Computed values

## reaction CHC(O)O* + O* → CC(O)O* + OH* on the Ir(211) surface
rev-vdW-DF2 results
remark: this method missed its lab check
transition-state energy relative to the separately adsorbed reactants: 1.69 eV

## gas-phase reaction Si(CH3)3(NHSi(CH3)3) + SiCl(OSiH3)3 → SiCl(CH3)3 + Si(CH3)3(NHSi(OSiH3)3), second reactant: a molecular model of a chloride; surface modeled: silica
ωB97M-V//ωB97X-D3(BJ) results
remark: not checked against measurements
enthalpy change of the reaction at 298 K: -33.2 kJ mol⁻¹
Gibbs free energy of reaction at 100 °C and 1 bar: -23.2 kJ mol⁻¹
Gibbs free energy of reaction at 200 °C and 1 bar: -20.9 kJ mol⁻¹
Gibbs free energy of reaction at 300 °C and 1 bar: -18.7 kJ mol⁻¹
Gibbs free energy of reaction at 400 °C and 1 bar: -16.5 kJ mol⁻¹

## Si(100)-(2×1), with one NH2 and one H on each dimer, and every NH2 on the same side of the row, recoil ejection of SiH from the surface, kick along the outward normal to the group SiH as a whole, which has 3 Si-Si bonds to the surface and whose Si lies 2.28 Å below the highest atom, 1.18 nm² cell at 0 K, one trajectory after a recoil of 9.659 eV
r²SCAN molecular dynamics results
normal translational energy of SiH at t = 6.85 fs: 8.56 eV
normal translational energy of SiH at t = 14.22 fs: 6.24 eV
normal translational energy of SiH at t = 22.77 fs: 3.84 eV
normal translational energy of SiH at t = 33.27 fs: 2.61 eV
normal translational energy of SiH at t = 46.27 fs: 1.92 eV
normal translational energy of SiH at t = 62.04 fs: 1.27 eV

## hexagonal SiC (4H, P6₃mc) with 1.0×10²¹ As atoms/cm³ occupying 2.08% of the Si positions, periodic array of neutral dopants, site beside 4 C (quasi-cubic), at the undoped r2SCAN lattice, site symmetry 3m, no spin-orbit coupling
TASK on r²SCAN geometries results
remark: not checked against measurements; another form is close in energy, and other methods may prefer it
E$_F$ − E$_C$: 0.355 eV

## the gas-phase ion-pair formation e⁻ + Si(iBu)Cl3 → Si(iBu)Cl2⁺ + Cl⁻ + e⁻
r²SCAN-D4//ωB97X-D3(BJ) results
remark: not checked against measurements
thermochemical threshold at 0 K: 8.07 eV

## NH$_3$-induced splitting of Si(OSiH$_3$)$_2$F-OSiH$_3$ (SiO$_2$ model cluster) at its Si–O bond under aqueous conditions, 3 further explicit waters, etchant at 1 mol/L, associative path
ωB97M-V/SMD//B3LYP-D4 results
remark: this method missed its lab check; the vibrations don't confirm a saddle
TS4 electronic energy relative to infinitely separated reactants (Si-O bond scission): -16.5 kJ mol⁻¹

## gas-phase reaction SiMeCl3 + NH3 → SiCl3(NH2) + CH4
PBE0-D3(BJ) results
absolute value of the TS imaginary frequency: 1450 cm⁻¹
r‡(N···H), breaking: 1.266 Å
r‡(Si···C), breaking: 2.238 Å
R$_{TS}$(C-H) for bond formation: 1.414 Å
R$_{TS}$(Si-N) for bond formation: 1.828 Å

## H$_2$S/(2×2)-O/Ru(0001) with a quarter monolayer of hcp-site O, coverage 0.99 per nm², intact
vdW-DF2 results
shortest adsorbate–surface S–Ru distance: 2.55 Å